Simulation summary

Q: What does r²SCAN+D3(BJ) give for VReSe4 in Cm, #8 (at 4 GPa)?
A: The V/N is 18.7 A^3/atom.

Q: What does r²SCAN give for CdBe2S3 in Cc, #9?
A: The onset of the high-absorption region (α ≥ 10/μm) is 4.234 eV, the reflectance (589 nm) is 17.50 %, the n at 589 nm is 2.438, the imaginary part of the refractive index at 589 nm is 0.000, the n at 193 nm is 3.203 and the imaginary part of the refractive index at 193 nm is 1.416.

Q: What does PBEsol+D3 give for Ge3S4Te2 in P3m1, #156 (+1% biaxial strain in the (0001) plane)?
A: The N(E) within ~0.2 eV of EF is 0.526 states/eV per atom.

Q: What does mBEEF give for GaNbO4 in Pnc2 (remark: doubtful)?
A: The mh* (harmonic average over directions) is 2.473 m_0.

Task: estimate the HSE06 result for Ir7Ni2 in P-31m, #162.
Answer: formation energy per atom 0.10 eV per atom

Q: What does r²SCAN give for Sn2Si4C3Ge3 in Pmm2 (-2% biaxial strain in the (010) plane)?
A: The V/N is 16.8 A^3/atom.

Q: What does WC give for Tl2SnCl6 in Fm-3m, #225 (+1.5% biaxial strain in the (001) plane)?
A: The electron effective mass m* is 0.44 m_0.

Q: What does EAM (force field) give for Fe4Pt2Au3 in Imm2?
A: The compression modulus is 189 GPa.

Q: What does r²SCAN give for MoRuCo in P6_3/mmc, #194 (on the lattice of TaRuCo)?
A: The average nearest-neighbor distance is 2.509 angstrom and the ⟨dNN⟩ (Mo site, 11-fold coordination) is 2.661 angstrom.

Task: estimate the SevenNet-0 (machine-learned potential) result for Sb3Ga3N5As in P3m1, #156.
Answer: formation energy per atom 0.21 eV per atom

Task: estimate the TM result for Ag5Al6 in Immm.
Answer: N(E) within ~0.4 eV of EF 0.322 states/eV per atom

Q: What does HSE06 give for HgCd3Zn4Te8 in R3m, #160?
A: The lattice parameter a is 8.970 angstrom, the lattice parameter c is 22.10 angstrom, the ρ_calc is 5.888 g/cm³, the average nearest-neighbor distance is 2.707 angstrom, the shortest bond length from Zn to its first coordination sphere is 2.655 angstrom and the longest Zn–neighbour distance in the first coordination sphere is 2.717 angstrom.

Task: estimate the GGA-PBEsol result for MnFePt3Ni3 in C2/m, #12.
Answer: wavenumber of the lowest-lying optical phonon at the Brillouin zone centre (negative if imaginary) 66.01 1/cm

Task: estimate the r²SCAN+D3(BJ) result for C14H14N4O6 in P-1 (at 3 GPa).
Answer: calculated lowest direct bandgap 2.313 eV

Task: estimate the GGA-PBEsol result for Ag2CuSnS4 in I-42m, #121.
Answer: V/N 21.5 A^3/atom

Q: What does GGA-PBEsol give for In4NP2As in Pm, #6 (-2% biaxial strain in the (100) plane)?
A: The V/N is 22.5 A^3/atom.